Calculated properties

[GGA-PBE] Pd2AuAg [C2/m]: shortest Pd–neighbor distance in the first coordination shell = 2.847 angstrom, maximum first-shell bond length around palladium = 2.865 angstrom
[GGA-PBEsol] Pd3As2Se2 [C2/m]: shortest Pd–neighbor distance in the first coordination shell = 2.466 angstrom, maximum first-shell bond length around palladium = 3.133 angstrom
[GGA-PBE] monoclinic Mg₄PdZn [C2/m]: shortest Pd–neighbor distance in the first coordination shell = 2.753 angstrom, maximum first-shell bond length around palladium = 2.768 angstrom
[GGA-PBEsol] orthorhombic Cu₄NiPdSn₂ [Pmm2], under biaxial strain of -3% in the (001) plane (remark: doubtful): shortest Pd–neighbor distance in the first coordination shell = 2.624 angstrom